Simulation summary

- strontium zirconium oxide (SrZrO$_{3}$) (Imma): rigid-ion Morse (force field) ΔE (vs. Cmcm phase) 1.35 meV per atom
- elemental silicon (Si), free-standing 2D crystal: DFT-LDA electron work function 4.6 eV
- HfTi3O8 (C222), +2.4% uniaxial strain along [010], other dimensions held: DFT-LDA calculated E$_{g}$^dir 2.315 eV
- Sr3Ni2O5 (Immm), +2.4% biaxial strain in the (100) plane, other dimensions held: vdW-DF2 (remark: doubtful) total energy per atom referenced to zero strain 12.89 meV per atom, average in-plane normal stress (+ tensile, − compressive) 5.082 GPa
- Ba$_{2}$HfZrO$_{6}$ (P4/mmm): GGA-PBE (remark: doubtful: it includes the strain energy of another functional's geometry) E$_{f}$ -3.3 eV/atom
- Hf3NbN4 (C2/m), C2/m order with 46% unlike pairs: GGA-PBE electronic DOS in a window of about ±0.4 eV centered on the Fermi energy 0.309 states/eV per atom, ΔE relative to the C2/m ordered structure (42% unlike pairs) 5.084 meV per atom
- GeCu$_{2}$O$_{4}$ (I-42m): AM05 E$_{f}$ -0.8 eV/atom
- Sn$_{3}$Ge$_{5}$S$_{4}$Se$_{4}$, free-standing 2D crystal, biaxially strained in plane by +3%: LDA+SOC (remark: doubtful) electron affinity 4.2 eV
- Pb$_{2}$HfSnO$_{6}$ (Pmm2): GGA-PBEsol electron effective mass m* 0.34 m₀
- Ga$_{3}$YN$_{4}$ (Amm2): MACE-MPA-0 (machine-learned potential) E$_{f}$ -0.6 eV/atom
- Ca2TiSiO6 (P4/mmm), P4/mmm order with 33% unlike pairs: GGA-PBEsol density ρ 4.070 g/cm3, mean nearest-neighbour distance 1.962 Å
- GeSi$_{2}$ (Imma): GGA-PBEsol volume per atom 21 Å³ per atom
- ZnSnO$_{2}$ (P4mm): PBE+D3(BJ) density ρ 5.350 g/cm3, mean nearest-neighbour distance 2.075 Å, lattice parameter a 3.888 Å, unit-cell parameter c 4.437 Å, average nearest-neighbor distance at the 4-coordinate Zn site 2.021 Å
- IrPS (Pmn2$_{1}$): BLYP (remark: doubtful: it includes the strain energy of another functional's geometry) E$_{f}$ -0.6 eV/atom
- Mg$_{2}$HfTiO$_{6}$ (I4mm): SevenNet-0 (machine-learned potential) (remark: without LO-TO splitting) top zone-centre optical mode 838 1/cm
- germanium monophosphide (GeP), free-standing 2D crystal, biaxially strained in plane by +1.5%: HSE calculated E$_{g}$^dir 2.558 eV